a 6-atom Pt cluster on bare cubic TaN(100), distorted, lowest form found, unreacted with the surface | r2SCAN+rVV10 (remark: this method missed its lab check; rests on an intact structure that is metastable against reacting with the surface; the slab's magnetism may be an artefact; a soft, vacancy-free slab, unlike the real crystal) | dissociation energy into adsorbed 4-atom and 2-atom clusters: 2.01 eV
Mn_6 cluster supported on a MoS2 monolayer, most stable structure located, not reacted with the substrate | r2SCAN+rVV10 (remark: this method missed its lab check; rests on an intact structure that is metastable against reacting with the surface) | dissociation energy into adsorbed 4-atom and 2-atom clusters: 1.41 eV | dissociation energy into adsorbed 3-atom and 3-atom clusters: 1.39 eV
Ru_6 cluster supported on a MoSe2 monolayer, most stable structure located, not reacted with the substrate | rev-vdW-DF2 (remark: the same calculation in r2SCAN+rVV10 missed its lab check; rests on an intact structure that is metastable against reacting with the surface; its magnetic state differs between methods) | dissociation energy into adsorbed 4-atom and 2-atom clusters: 3.59 eV
W_6 on clean α-MoO3(010), most stable structure located, not reacted with the substrate | r2SCAN+rVV10 (remark: this method missed its lab check; an atom lies within the surface; a larger cell may hold a lower, longer shape; rests on an intact structure that is metastable against reacting with the surface) | dissociation energy into adsorbed 4-atom and 2-atom clusters: -1.87 eV
6-atom molybdenum cluster on the (111) surface of rhodium, most stable structure located, not reacted with the substrate | GGA-PBEsol (remark: the same calculation in r2SCAN+rVV10 missed its lab check; rests on an intact structure that is metastable against reacting with the surface) | dissociation energy into adsorbed 4-atom and 2-atom clusters: 1.21 eV
6-atom Mo cluster on bare Si0.5Ge0.5(100), with buckled dimers (p(2×2)), most stable structure located, not reacted with the substrate | GGA-PBEsol (remark: the same calculation in r2SCAN+rVV10 missed its lab check; may include a change of the surface itself; an atom lies within the surface; a much lower form may have been missed; a larger cell may hold a lower, longer shape; rests on an intact structure that is metastable against reacting with the surface) | dissociation energy into adsorbed 4-atom and 2-atom clusters: 0.85 eV
6-atom molybdenum cluster on the (111) surface of iridium, most stable structure located, not reacted with the substrate | r2SCAN+rVV10 (remark: this method missed its lab check; rests on an intact structure that is metastable against reacting with the surface) | dissociation energy into adsorbed 4-atom and 2-atom clusters: 1.02 eV
Ru ad-cluster of 6 atoms on Ru(0001), most stable structure located, not reacted with the substrate | RPBE (remark: the same calculation in r2SCAN+rVV10 missed its lab check; a larger cell may hold a lower, longer shape) | dissociation energy into adsorbed 4-atom and 2-atom clusters: 1.40 eV
a 6-atom Rh cluster on Cu(100), lowest form found, unreacted with the surface | r2SCAN+rVV10 (remark: this method missed its lab check; a larger cell may hold a lower, longer shape) | dissociation energy into adsorbed 4-atom and 2-atom clusters: 1.46 eV
a 6-atom Au cluster on Mo(110), lowest form found, unreacted with the surface | RPBE (remark: the same calculation in r2SCAN+rVV10 missed its lab check; a larger cell may hold a lower, longer shape) | dissociation energy into adsorbed 4-atom and 2-atom clusters: -0.10 eV
Pd_6 supported on CH3-passivated Si(111), every top-layer Si atom capped by a single CH3, most stable structure located, not reacted with the substrate | r2SCAN+rVV10 (remark: this method missed its lab check; may include a change of the surface itself; an atom lies within the surface; a much lower form may have been missed; rests on an intact structure that is metastable against reacting with the surface) | dissociation energy into adsorbed 4-atom and 2-atom clusters: 2.52 eV
Co_6 on the (101) surface of α-cristobalite SiO2 bearing 4.9 F atoms per nm², most stable structure located, not reacted with the substrate | HSE06+D3(BJ)//r2SCAN+rVV10 (remark: the same calculation in r2SCAN+rVV10 missed its lab check; rests on an intact structure that is metastable against reacting with the surface; the program warned about an electronic state) | dissociation energy into adsorbed 4-atom and 2-atom clusters: 3.13 eV